At the LAK on r2SCAN geometries level, an In atom (bonded to 5 O and 1 H; to 6 O without the defect; 1.80 Å from the defect) at an O vacancy holding two H (charge 0; as two H on metals; the missing O was bonded to 2 In, 1 Ga and 1 Zn; nearest metals Zn at 2.1 Å, In at 2.2 Å, Ga at 2.3 Å, In at 2.4 Å and In at 3.3 Å) in In-Ga-Zn oxide (amorphous, 1:2:1 metal atomic ratio) (remark: such values missed their lab check, which had only other elements; a learned potential made the glass) shows a ¹¹⁵In NQCC (C_Q) of 63 MHz.
According to r2SCAN+rVV10 on rev-vdW-DF2 geometries, an ordered monolayer of the aminosilane C16H37NSi (O-H* + R-SiMe2(NMe2) → O-SiMe2R* + HNMe2, R = dodecyl) on hydroxylated m-HfO₂(1̄11) (terminal OH: 2.3 per nm², bridging OH: 2.3 per nm²) (molecular coverage 2.29 nm⁻², 1 per periodic cell) (remark: this kind of calculation missed its lab check; such changes were mostly too negative) has a ΔWF upon coating (vacuum-level offset, band bending not included) of -0.37 eV.